Simulation summary

At the MACE-MPA-0 (machine-learned potential) level, hexagonal Ni2SnSb [P-6m2] shows a lowest optical phonon at the zone centre (negative if imaginary) of 127.0 cm⁻¹.

According to PBEsol, tetragonal TiNbRu2 [P4/mmm] has a lowest optical phonon at the zone centre (negative if imaginary) of 56.40 cm⁻¹.

At the PBEsol level, Ti4MoBi [C2/m] shows a lowest optical phonon at the zone centre (negative if imaginary) of 105.1 cm⁻¹.

At the PBEsol level, trigonal ordered Sr0.5Ca0.5AuSn [P-3m1] shows a lowest optical phonon at the zone centre (negative if imaginary) of 36.31 cm⁻¹.

At the PBEsol level, orthorhombic Ca2ZrO4 [Pbam] shows a lowest optical phonon at the zone centre (negative if imaginary) of 101.2 cm⁻¹.

According to SevenNet-l3i5 (machine-learned potential), monoclinic CaLa2HfO6 [P21/c] has a lowest optical phonon at the zone centre (negative if imaginary) of 63.94 cm⁻¹.

According to MACE-MPA-0 (machine-learned potential), V2MoRu3 [P4/mmm] has a lowest optical phonon at the zone centre (negative if imaginary) of 70.80 cm⁻¹.

According to PBEsol, trigonal FeCoNi2 [P-3m1] has a lowest optical phonon at the zone centre (negative if imaginary) of 111.0 cm⁻¹.

At the MACE-MPA-0 (machine-learned potential) level, Au3In3Sb [R-3] shows a lowest optical phonon at the zone centre (negative if imaginary) of 25.42 cm⁻¹.

According to PBEsol, Ru3CuAl2 [P-3m1] has a lowest optical phonon at the zone centre (negative if imaginary) of 132.4 cm⁻¹.

According to PBEsol, rhombohedral CsRbHCl [R3m] has a lowest optical phonon at the zone centre (negative if imaginary) of 50.35 cm⁻¹.

According to PET-OMat-S (machine-learned potential), YZr5N6 [C2/m] has a lowest optical phonon at the zone centre (negative if imaginary) of 136.4 cm⁻¹.